Cd₂HgSe₃ (cadmium mercury selenide) (Cc, No. 9), (001) in-plane biaxial strain of -0.75%
functional: r2SCAN
maximum first-shell Hg–neighbour separation r_max: 2.673 Å
strain component in the direction normal to (001): 0.678 %

ordered Hg₀.₈Cd₀.₂Se₀.₄Te₀.₆ (Imm2, No. 44)
functional: r2SCAN
maximum first-shell Hg–neighbour separation r_max: 2.835 Å

Zn2CdHgS3Se (Amm2), +0.75% biaxial strain in the (100) plane
functional: HSE06
maximum first-shell Hg–neighbour separation r_max: 2.579 Å
strain component in the direction normal to (100): -0.631 %